Computed values

rearranged form of amorphous HfO2 with F, then modified (added HF: 5.0 per nm²), recoil ejection of H from the surface, PKA: H with 1 H–F bond to the surface, depth from topmost atom: 2.36 Å, direction: outward normal, cell: 1.19 nm², temperature: 0 K | r2SCAN meta-GGA (remark: not checked against measurements; a learned potential made the glass) | frozen-atom removal energy (to take neutral H far away with every atom frozen): 6.18 eV